Simulation summary

Task: estimate the PBEsol result for K3AlP2 [Ibam].
Answer: bulk modulus 23 GPa